r²SCAN+rVV10 predicts that a N dopant on an O site (NO) in FOSc (space group Pnma, orthorhombic) (1 in 16) has a substitution energy of 6.0 eV.
PET-MAD-S 1.6 (machine-learned potential) predicts that a Se dopant on a Sb site (SeSb) in famatinite Cu3S4Sb (1 in 4) has a substitution energy of 1.6 eV.
GGA-PBEsol gives Fe substituting for Ir in IrAl3 (space group P42/mnm) (1 in 8) a substitution energy of 0.7 eV.
PET-MAD-S 1.6 (machine-learned potential) predicts that a Ga dopant on a Pb site (GaPb) (site 1 of 4) in Pb7Se5Te2 (space group C2/m, monoclinic) (1 in 21) has a substitution energy of 0.8 eV.
GGA-PBEsol gives a Pt dopant on a Cu site (PtCu) in CuGeZr (space group P4/nmm, tetragonal) (1 in 8) a substitution energy of -0.8 eV.
SevenNet-0 (machine-learned potential) predicts that a La dopant on a Mg site (LaMg) in Cd3MgO6Zn2 (space group Pm, monoclinic) (1 in 4) has a substitution energy of -2.0 eV.
PET-OMat-S (machine-learned potential) predicts that a W dopant on a Hf site (WHf) in HfIn2Pt4Sc (space group P-6m2, hexagonal) (1 in 4) has a substitution energy of 3.6 eV.
SevenNet-l3i5 (machine-learned potential) gives a B dopant on a C site (BC) in CInSc3 (space group R-3m, rhombohedral) (1 in 7) a substitution energy of 1.4 eV.
GGA-PBEsol gives a Zn dopant on a Mg site (ZnMg) (4-fold site) in Ge3Mg2O8 (space group P6_3mc, hexagonal) (1 in 4) a substitution energy of 2.5 eV.
SG4 predicts that a Si dopant on a P site (SiP) (site 4 of 8) in GaIn3P4 (space group R3m, rhombohedral) (1 in 24) (remark: doubtful: it includes the strain energy of another functional's geometry) has a substitution energy of 1.7 eV.
r²SCAN predicts that Ga substituting for Cd in K2CdAsH (space group P21/m) (1 in 8) has a substitution energy of 0.8 eV.
PET-OMat-S+D3(BJ) (machine-learned potential) gives a Mo substitutional (MoGe) in Ge (space group P-3m1, trigonal) (1 in 36) a substitution energy of 3.2 eV.